First-principles data

Crystal, Case, Theory, Remark, "Infrared intensity lost (per cell, as that of one line of the same height) [km/mol]"
amorphous SiO2 with a surface OH density of 4.1 nm⁻², "loss peak (mostly the antisymmetric C-H stretch of CH3 bonded to O) in the infrared difference spectrum (after less before, reacting groups only, field normal to the surface, 20 cm-1 line width) of the step O-H* + O-Hf(OMe)3* → (O)2Hf(OMe)2* + MeOH (earlier: Hf(OMe)4 monomer binds at O-H and loses OMe as MeOH), 1.5 nm² cell", r²SCAN+rVV10, "not checked against measurements; one small patch, and a learned potential made the glass; the product may have lower forms", 19